H₃Si–Br bond activation via Al(SiH₃) insertion by CCSD(T) at the basis limit -> binding energy of the complex 18.80 kJ/mol, insertion barrier 14.46 kJ/mol, reaction energy -202.44 kJ/mol